First-principles data

Ag2BiGaO4 (P-3m1)
functional: HSE06 hybrid DFT
computed direct band gap: 2.701 eV
harmonic mean of the directional hole effective masses: 1.823 m_e
G$_{Hill}$: 22.86 GPa
VRH-averaged elastic modulus E: 64.11 GPa
elastic stiffness constant C$_{11}$: 121.0 GPa
elastic stiffness constant C$_{12}$: 82.23 GPa

Al$_{2}$AgTe$_{3}$I (Cm)
functional: SCAN0
computed direct band gap: 2.939 eV